An Al atom (in C2H6Al; bonded to 2 C, and to 2 O of the surface) of the adsorbed product of the step O-H* + AlMe3 → O-AlMe2* + CH4 on amorphous InGaZnO4 with 6.9 OH groups/nm² (θ = 0.86 nm⁻²) was studied in HSE06 ΔSCF on r²SCAN+rVV10 geometries (remark: its lab check passed, but had no case like this; one small patch, and a learned potential made the glass; the surface is metastable, as it has a lower form; its calibration, in a metal, may not carry over; the product may have lower forms), where its Al 2p3/2 core-level binding energy (CLBE, from the surface's pre-adsorption vacuum level, aligned to one measured peak) equals 77.46 eV. Within harmonic transition-state theory on optB88-vdW//rev-vdW-DF2, loss of a C atom from CNH* to the Mo(111) surface, leaving NH* + C* (remark: the same calculation in rev-vdW-DF2 missed its lab check on barriers) is found to have a log10 of the rate constant of the forward reaction in s⁻¹ at 200 °C of 7.3, a log10 of the rate constant of the forward reaction in s⁻¹ at 300 °C of 8.3, a log10 of the rate constant of the forward reaction in s⁻¹ at 400 °C of 9.0 and a log10(k_rev/s⁻¹) at 300 °C, per site at unit coverages of 4.2. Within PBEsol on r²SCAN geometries, solute Li atoms in tungsten (Im-3m) (remark: the same calculation in r2SCAN missed its lab check on differences between solutes) is found to have a Q_vac (equilibrium, from the most stable site) of 5.19 eV. Within harmonic transition-state theory on r²SCAN+rVV10//rev-vdW-DF2, BCl3* → BCl2* + Cl* on Ru(0001) (remark: the same calculation in rev-vdW-DF2 missed its lab check on barriers) is found to have a log10 of the rate constant of the forward reaction in s⁻¹ at 200 °C of 12.4, a log10 of the rate constant of the forward reaction in s⁻¹ at 300 °C of 12.5, a log10 of the rate constant of the forward reaction in s⁻¹ at 400 °C of 12.5, a log10(k_rev/s⁻¹) at 300 °C, per site at unit coverages of 3.6 and a log10 of the reactive sticking probability at 300 °C of 0.0. the reaction cyclo[CCCCHCH]* → CCHCHCC* on Sc/Si-terminated ScSi(010) (axes c < a < b) was studied in RPBE//rev-vdW-DF2, where its E_a from the adsorbed reactant equals 1.13 eV. Within PBE0-D3(BJ)//ωB97X-D3(BJ), the precursor complex in the gas-phase ligand metathesis of NbF5 with SiH2Cl2 giving NbClF4 and SiH2ClF (spin multiplicity 1) (remark: not checked against measurements) is found to have a relative enthalpy ΔH at 298 K (isolated reactants taken as zero) of -19.4 kJ mol⁻¹. Within ωB97M-V//PBE0-D3(BJ), the gas-phase reaction Ir(MeCp)(CO)2 → Ir(CO)2 + MeCp (remark: not checked against measurements; spin-orbit coupling is treated only roughly) is found to have a bond dissociation enthalpy at 298 K of 378.4 kJ mol⁻¹, a ΔG (298 K, 1 bar) of 323 kJ mol⁻¹, a ΔG (500 K, 1 bar) of 285 kJ mol⁻¹ and a ΔG (700 K, 1 bar) of 248 kJ mol⁻¹. Al(CH3)2(a) → Al(CH3)(a) + CH3(a) at the Al-terminated Al3Ta(110) surface was studied in harmonic transition-state theory on r²SCAN+rVV10//rev-vdW-DF2 (remark: the same calculation in rev-vdW-DF2 missed its lab check on barriers; no saddle was found on the path), where its log10 of the rate constant of the forward reaction in s⁻¹ at 200 °C equals 10.3, its log10 of the rate constant of the forward reaction in s⁻¹ at 300 °C equals 11.1, its log10 of the rate constant of the forward reaction in s⁻¹ at 400 °C equals 11.7 and its log10(k_rev/s⁻¹) at 300 °C, per site at unit coverages equals 13.1. intralayer C interstitial in free-standing monolayer 2H-WSe2 was studied in r²SCAN+rVV10 (remark: the same atoms are lower as another defect; not checked against measurements), where its binding energy of the free neutral atom to the sheet (positive if bound) equals 4.01 eV. Within DFT (r2SCAN), a pair made of interstitial hydrogen and a silicon substitutional on yttrium (H_i–Si_Y) in bixbyite yttria (lowest formation energy configuration for each q) (remark: not checked against measurements) is found to have a lowest principal value of the force dipole tensor at defect charge q = +2, Fermi level at the top of the valence band (positive when it dilates the crystal) of -11.4 eV, an elastic dipole tensor, middle principal component, q = +2, E_F at VBM, positive if the defect expands the lattice of -8.8 eV and a P_max(q = +2, E_F = E_VBM), largest eigenvalue of the elastic dipole tensor (positive = expansion) of -5.4 eV. Within r²SCAN on r²SCAN+rVV10 geometries, intact adsorbed NH2 on bare C54-TiSi2(001) (coverage 0.64 per nm²) (remark: the thin slab distorts; the surface is metastable, as it has a lower form) is found to have a post-adsorption work function φ of 3.53 eV. Within PBEsol + Boltzmann transport with a constant mean free path, NiAs-type nickel bismuthide (P6_3/mmc) (DFT-r2SCAN optimised crystal structure) (remark: the same calculation in r2SCAN missed its lab check) is found to have a weak-field ordinary Hall coefficient at 295 K with the magnetic field along the a axis of -0.676 ×10⁻¹⁰ m³/C, an ordinary part of the weak-field Hall coefficient at 295 K for H//c (R_H < 0 if electron-like) of -1.23 ×10⁻¹⁰ m³/C and an ordinary Hall coefficient R_0 in the weak-field limit at 295 K, averaged over directions (negative for electron-like carriers) of -0.862 ×10⁻¹⁰ m³/C. Within rev-vdW-DF2, the reaction Ru(C2H5)Cl3* → RuCl3* + C2H5* on Al-terminated RuAl(100) (remark: this method puts whole depositions too far uphill; a bond is so stretched that an adsorbate may be little more than its pieces) is found to have a ΔE_rxn (species adsorbed separately) of 0.41 eV. Within HSE06 on r²SCAN+rVV10 geometries, a free-standing (100) slab of monoclinic (P21/c) HfO2 with 3 cation layers (bare surfaces) (remark: not checked against measurements; it may have no barrier to the lower form; only metastable; the k-mesh can miss a band edge) is found to have an ionisation energy on the higher-vacuum-level side of 7.56 eV, an ionisation energy I measured to the lower of the slab's two vacuum levels of 6.36 eV, an electron affinity E_ea of the termination with the higher vacuum energy of 3.49 eV, an electron affinity of the surface with the lower vacuum level of 2.29 eV and a calculated energy gap (counting any surface states) of 4.07 eV. A bismuth substitutional on silicon (Bi_Si) in low quartz (silicon dioxide) (total spin moment of 1 μB in the 0 charge state and 0 μB in the -1 charge state) was studied in DD-r²SCAN, where its ΔQ (0/-1) equals 14.98 amu^½ Å and its maximum atomic displacement between charge states 0 and -1 equals 1.69 Å. A vacant silicon site (Va_Si) in beta-silicon nitride (total spin moment of 0 μB in the -2 charge state and 1 μB in the -3 charge state) was studied in DD-r²SCAN (remark: a lower electronic state was found; one vibration describes it poorly; such values missed their lab check), where its S_HR in charge state -2, from the geometry of charge state -3 equals 25, its energy of the effective phonon mode at charge -2, 1D configuration coordinate for the -2/-3 transition equals 92 meV, its S_HR in charge state -3, from the geometry of charge state -2 equals 91 and its energy of the effective phonon mode at charge -3, 1D configuration coordinate for the -2/-3 transition equals 36 meV. Within RPBE, interstitial C at the tetragonal WSi2(110)/Si-terminated 3C-SiC(111) coincidence interface (one impurity atom per 0.71 nm², near-coincidence match of 4:9 surface cells, in-plane rotation 0.2°, misfit accommodated by straining SiC -1.7% and -2.5%) (remark: the same calculation in r2SCAN missed its lab check; an idealized interface, with no sites tried inside the SiC) is found to have a ΔW_sep per solute atom (Rice-Wang), solute on the WSi2 fracture surface, negative for embrittlement of -0.20 eV. Within r²SCAN+rVV10, the reaction Si-O + HCl → Si-Cl + H-O of one molecule with one Si-O bond in amorphous SiO2 with one OH group to six Si (modelled as Si36O75H6) (at one 1.59 Å bond picked as typical, with the attacked Si bonded to 4 O, and the leaving O to 2 Si at an angle of 172° to the bond, in the product) (remark: the glass is a bond-switching model; the attacked bond doesn't fully break) is found to have a separation between the Si under attack and the departing O of 1.82 Å, a distance between the attacked Si and the Cl of the molecule of 2.22 Å, a Cl(molecule)–H(transferred) distance of 3.63 Å and a leaving O–transferred H separation of 0.98 Å. The reaction Si2H6(g) + H* → SiH3* + SiH4(g) (exchange with a surface group; the two bonds swap partners) at a surface Ge atom on (2×1) phase of H-covered Ge(001) (slab model with a 2.56 nm² lateral cell) was studied in RPBE//r²SCAN+rVV10 (remark: not checked against measurements), where its precursor-state adsorption energy before reaction (negative = bound) equals 0.37 eV, its ΔE_rxn from the separated reactants to the separated products equals -0.24 eV, its energy of the adsorbed products relative to the separated reactants, before desorption equals -0.03 eV and its desorption energy of the gaseous product equals -0.21 eV. gaseous Si(CH2SiMe3)(OMe)3 was studied in PBE0-D3(BJ), where its Si-C bond length (central atom to ligand) equals 1.842 Å, its shortest Si–O bond distance between the central atom and a ligand equals 1.632 Å, its longest center-to-ligand Si-O distance equals 1.643 Å, its IAO charge on the central Si equals 1.68 e and its atoms-in-molecules (AIM) charge of the central Si atom equals 3.17 e. An I atom (in H2ISi; bonded to Si, and to Si of the surface) of reacted SiH2I2 (split into H2ISi (on Si) and I (on Si)) on unpassivated silicon (100) in the p(2×2) tilted-dimer structure (θ = 0.85 nm⁻²) was studied in HSE06 ΔSCF on r²SCAN+rVV10 geometries (remark: not checked against measurements; other products may be lower), where its I 3d5/2 binding energy minus that of I bonded to Si in gaseous SiH2I2 equals -0.84 eV. the gas-phase dissociative electron attachment e⁻ + SiMe(NH2)3 → SiMe(NH2)2⁻ + NH2 was studied in PBE0-D3(BJ)//ωB97X-D3(BJ) (remark: not checked against measurements), where its 0 K thermochemical threshold energy equals 3.95 eV. Within DFT (r2SCAN), Zn-site Mn at the (11-20) prism-plane stacking fault in zinc(II) oxide (P6_3mc) (1/2[1-101] shift, net charge 0 in units of the elementary charge) is found to have a magnetic moment of Mn at the site nearest the fault plane of 4.47 Bohr magnetons and a local magnetic moment on Mn in the bulk-like region away from the fault of 4.47 Bohr magnetons. Within ωB97X-D3(BJ), the gas-phase ligand exchange RhCl3 + Al(C2H5)3 → Rh(C2H5)Cl2 + Al(C2H5)2Cl is found to have a d(Al–C) of the reacting bond in the second reactant of 1.96 Å, a BO_Mayer(Al–C) of the reacting bond in reactant 2 of 1.03 and a Hirshfeld charge at the Al center of the second reactant of 0.57 e.